Computed values

Calculations on Cu2HgPbTe4 (I-42m, tetragonal) with HSE06 yield a formation energy of -0.21 eV per atom.
Calculations on ScNb2Pt6Ni3 (C2/m, monoclinic) with vdW-DF-cx (remark: doubtful: it includes the strain energy of another functional's geometry) yield a formation energy of -0.64 eV per atom.
With TM, we obtain for HfCu2 (P6/mmm, hexagonal) a formation energy of -0.12 eV per atom.
Calculations on SrZrTeO6 (P312, trigonal) with r²SCAN yield a formation energy of -2.53 eV per atom.
With PBEsol, we obtain for Ga5AlN6 (Cmmm, orthorhombic) a formation energy of -0.35 eV per atom.
With PET-OMAD-S+D3(BJ) (machine-learned potential), we obtain for Cs2PbClBr5 (I4mm, tetragonal) a formation energy of -1.42 eV per atom.
With r2SCAN+rVV10, we obtain for Sc2PdCu (P4/mmm, tetragonal) (remark: doubtful: it includes the strain energy of another functional's geometry) a formation energy of -0.61 eV per atom.
With SevenNet-l3i5 (machine-learned potential), we obtain for CdBi4Sb4Se (R3m, rhombohedral) a formation energy of -0.05 eV per atom.
Calculations on Mo5RuAgAl (Pmm2) with PET-OMat-S (machine-learned potential) yield a formation energy of 0.11 eV per atom.
Calculations on MnFePt2 (I-4m2, tetragonal) with r²SCAN yield a formation energy of -0.44 eV per atom.
With LDA, we obtain for BaPbHf2O6 (Imm2, orthorhombic) (remark: doubtful: it includes the strain energy of another functional's geometry) a formation energy of -3.32 eV per atom.
With SevenNet-l3i5 (machine-learned potential), we obtain for Cu2Pb3Se2Te3 (R3m, rhombohedral) a formation energy of -0.23 eV per atom.
Calculations on KZnP (P63/mmc) with PBEsol yield a formation energy of -0.45 eV per atom.
With MS-PBEl, we obtain for La2PdCuGe2 (P-6m2) (remark: doubtful: it includes the strain energy of another functional's geometry) a formation energy of -0.84 eV per atom.
Calculations on ZrTaV4 (F-43m, cubic) with PET-OMat-S (machine-learned potential) yield a formation energy of -0.01 eV per atom.
With HSE06, we obtain for Mg2AuAl3 (R-3m, rhombohedral) (remark: doubtful: it includes the strain energy of another functional's geometry) a formation energy of -0.19 eV per atom.
Calculations on Ga2Al4P3As3 (P3m1, trigonal) with LDA yield a formation energy of -0.45 eV per atom.
Calculations on La3FeGe (P4mm) with PBEsol yield a formation energy of -0.28 eV per atom.
With HSE06, we obtain for In3Ga2P2Sb3 (R3m, rhombohedral) a formation energy of -0.20 eV per atom.
With r2SCAN+D3(BJ)-ATM, we obtain for Na2AuPO4 (I-42m) (remark: doubtful: it includes the strain energy of another functional's geometry) a formation energy of -1.82 eV per atom.
Calculations on MgGa2SnN4 (I-42m, tetragonal) with WC yield a formation energy of -0.44 eV per atom.
With TM, we obtain for ScZrCdZn (P4mm) (remark: doubtful: it includes the strain energy of another functional's geometry) a formation energy of -0.26 eV per atom.
Calculations on CoPtCu (P4/nmm, tetragonal) with PBEsol yield a formation energy of -0.06 eV per atom.
Calculations on HgSiS (Pmn2_1, orthorhombic) with r²SCAN yield a formation energy of -0.04 eV per atom.